HSE06-D3(BJ)//r²SCAN+rVV10 run on α-cristobalite SiO2(101) with 4.9 single silanols per nm², reaction O-H* + SiHMe3 → O-SiMe3* + H2 (first ligand exchange), 1.63 nm² cell (remark: r2SCAN+rVV10 missed its lab check on barriers) finished: activation barrier (from the adsorbed state) = 1.72 eV, transition-state energy (relative to the separated reactants) = 1.22 eV, reverse barrier (from the adsorbed products) = 2.65 eV, overall barrier (largest rise from any state to a later one, desorption included) = 1.72 eV
TASK on r²SCAN geometries run on GaAlAs2 (P-4m2) doped with zinc to 3.4×10²⁰ cm⁻³ (3.12% of the aluminum sites), chemically ordered alloy, periodic neutral impurities, r2SCAN lattice of the undoped host, spin-orbit coupling neglected (remark: not checked against measurements) finished: Fermi level below the valence band edge (undoped host with as many holes in rigid bands) = 0.126 eV, density of states at the Fermi level (undoped host with as many holes in rigid bands) = 4.5e+21 per eV per cm³